- amorphous InGaZnO4 (cooled at 270 K/ps), In atom (bonded to 6 O at 2.09 to 2.35 Å), defect-free, quenched sample 1: r2SCAN with semicore states (remark: such values missed their lab check, which had only other elements; a learned potential made the glass) C_Q(¹¹⁵In) 142 MHz